| Crystal | Space group | System | Functional | Remark | Formation energy [eV] |
|---|---|---|---|---|---|
| ordered Hf0.5Zr0.5Se2 | - | neutral Hf_Zr in a sheet, 36-atom cell, from the pure elements | GGA-PBEsol | - | 0.0 |
| Ta4ZnSiC2 | P-6m2 | neutral Ta_i, 32-atom cell, from the pure elements | PET-OMat-S (machine-learned potential) | - | 0.6 |
| CuGaSSe | Cc | neutral V_Se, under +0.75% of biaxial strain in the (001) plane ({001} on the underlying tetragonal axes), 32-atom cell, from the pure elements | WC | doubtful: it includes the strain energy of another functional's geometry | 2.6 |
| naquite (FeSi) | - | neutral Si_Fe, 32-atom cell, Fe-rich | PET-OMat-S (machine-learned potential) | - | 2.6 |
| 2H-TaS2 | P63/mmc | neutral V_Ta, 24-atom cell, S-rich | GGA-PBE | doubtful: it includes the strain energy of another functional's geometry | 2.1 |
| Li3FeF6 | P-31m | neutral V_F, 30-atom cell, from the pure elements | WC | doubtful: it includes the strain energy of another functional's geometry | 3.6 |
| Sc2InAl3N6 | Amm2 | neutral V_Sc (site 1 of 2), 24-atom cell, from the pure elements | revTPSS | doubtful: it includes the strain energy of another functional's geometry | 8.9 |
| InGa2Se3 | P3m1 | neutral In vacancy (site 2 of 2), 36-atom cell, from the pure elements | rev-vdW-DF2 | doubtful: it includes the strain energy of another functional's geometry | 2.2 |
| HfSnS2Se2 | - | neutral Sn_S in a sheet, 36-atom cell, from the pure elements | GGA-PBEsol | - | 1.1 |
| ordered Si0.5Ge2.5N4 | Pm | neutral V_Ge (site 3 of 5), 28-atom cell, from the pure elements | GGA-PBE | doubtful: it includes the strain energy of another functional's geometry | 8.1 |
| BaAl4 | I4/mmm | neutral V_Ba, 45-atom cell, Al-rich | PET-OMAD-S (machine-learned potential) | - | 1.9 |
| GaAlP2 | R3m | neutral Al-on-P antisite (next to 1 Al and 3 Ga), 28-atom cell, from the pure elements | GGA-PBE | - | 3.5 |
| Zn2Ga3AlO8 | R-3m | neutral Al_Ga, 28-atom cell, from the pure elements | PBE+D4 | doubtful: it includes the strain energy of another functional's geometry | -3.1 |
| ordered Hf0.5Ti0.5S2 | Pc | neutral Ti_Hf, 24-atom cell, from the pure elements | PET-MAD-S 1.6 (machine-learned potential) | - | 1.2 |
| InGaAl4Sb6 | P3m1 | neutral In_Sb (site 1 of 6), 36-atom cell, from the pure elements | PET-OMat-S (machine-learned potential) | - | 1.9 |
| HfNbAlC | P-3m1 | neutral Hf_Nb, 32-atom cell, from the pure elements | AM05 | doubtful: it includes the strain energy of another functional's geometry | -0.4 |